Simulation summary

harmonic transition-state theory on r2SCAN+rVV10//rev-vdW-DF2 gives the reaction Rh(CH2CHCHCH2)(Cp)* → Rh(Cp)* + CH2CHCHCH2* on Rh(111) precovered with 12.7 H per nm² (1.57 nm² cell) (remark: the same calculation in rev-vdW-DF2 missed its lab check on clean surfaces' barriers; an adsorbate's ring lies on the surface, and has nearly left its metal; an adsorbed state may be short-lived; no saddle was found on the path; the slab's lower magnetic state isn't used; may be too fast, as any rise to the separated fragments isn't counted) a log10 of the forward rate constant in s⁻¹ at 200 °C of -2.7, a log10 of the forward rate constant in s⁻¹ at 300 °C of 0.7 and a log10 of the forward rate constant in s⁻¹ at 400 °C of 3.1.
harmonic transition-state theory on rev-vdW-DF2 gives HCOOH* → HCOO* + H* on Ir(111) with 2.5 Me-amd per nm² (1.61 nm² cell, Me-amd: N,N'-dimethylacetamidinate) (remark: this method missed its lab check on clean surfaces' barriers; the barrier may be too high, as the path starts above the reactants' lowest state) a log10 of the forward rate constant in s⁻¹ at 200 °C of 8.6, a log10 of the forward rate constant in s⁻¹ at 300 °C of 9.1, a log10 of the forward rate constant in s⁻¹ at 400 °C of 9.4 and a lg(k_rev/s⁻¹) at 300 °C, site-normalised, unit coverages of 6.3.
harmonic transition-state theory on r2SCAN+rVV10//rev-vdW-DF2 predicts that the bond-breaking step H2O* → OH* + hydrogen adatom on molybdenum (110) with a preadsorbed PF3 density of 3.6 nm⁻² (1.12 nm² cell) (remark: the same calculation in rev-vdW-DF2 missed its lab check on clean surfaces' barriers) has a log10 of the forward rate constant in s⁻¹ at 200 °C of 9.0, a log10 of the forward rate constant in s⁻¹ at 300 °C of 9.8, a log10 of the forward rate constant in s⁻¹ at 400 °C of 10.3 and a lg(k_rev/s⁻¹) at 300 °C, site-normalised, unit coverages of -3.3.